First-principles data

1. α-LiAlO2 (space group R-3m), -1.2% biaxial strain in the (0001) plane: PBEsol static dielectric constant κ 10.6
2. trigonal TiMo3Se3Te5 (space group No. 156), -3% biaxial strain in the (0001) plane: rev-vdW-DF2 (remark: doubtful) E_strain 20.53 meV/atom
3. Hg3ZnTe4 (space group Cmmm): r²SCAN D(E) averaged from about 0.2 eV below to about 0.2 eV above EF 0.426 states/eV per atom
4. rhombohedral Zn2SnGeO6 (space group No. 146), -4.5% biaxial strain in the (0001) plane: rigid-ion Morse (force field) E_strain 56.37 meV/atom, avg. in-plane stress (+ = tension) -20.80 GPa